Simulation summary

compound, symmetry, functional, remark, formation energy per atom [eV per atom]
Y2N, R-3m, PET-OMat-S (machine-learned potential), -, -1.13
Hf2Zr4Ga3N3, P1, r2SCAN+SOC, -, -1.23
Rh2CuAl3, Cmmm, r2SCAN+rVV10, -, -0.83
BaAu2BAs, I4mm, r²SCAN, -, -0.32
TaRuAl, Cmcm, r2SCAN+SOC, -, -0.48
BaLaIn2, P4/mmm, vdW-DF-cx, doubtful: it includes the strain energy of another functional's geometry, -0.51
SnSi5C6, C222, r2SCAN+rVV10, doubtful: it includes the strain energy of another functional's geometry, -0.13
InAl2P2Bi, Cm, MS-B86bl, -, -0.26
In4NSb2As, Pmm2, HSE, -, 0.02
Ba2LuWO6, C2/m, AM05, -, -3.00
TaTi2C2N, P3m1, r²SCAN, -, -1.20
TlAlPAs, R3m, LDA, -, -0.16
ZnTl2SnAs4, I-42m, GGA-PBEsol, -, 0.01
SnPbTi2O6, P4mm, HSE, -, -2.36
ZrTi5Zn2In4, I4mm, r²SCAN, -, -0.26
Cd2HgZn3Se6, P3m1, optB86b-vdW, -, -0.52